Simulation summary

Within DFT (r2SCAN), a Ga atom (neighbours O at 1.86, 1.87, 1.88 and 1.88 Å; nearest metal Ga at 2.68 Å; 2.51 Å from the defect) at an O vacancy (charge +2; the missing O was bonded to 2 Ga and 1 Zn; nearest metals Ga at 2.5 Å, Ga at 2.9 Å, Zn at 3.0 Å, Ga at 3.6 Å and In at 3.8 Å) in reduced-density amorphous InGaZnO4 (ρ = 4.75 g cm⁻³) (remark: such values missed their lab check; a learned potential made the glass) is found to have a ⁷¹Ga QCC (C_Q) of 47.1 MHz and a quadrupole asymmetry parameter η of 0.11.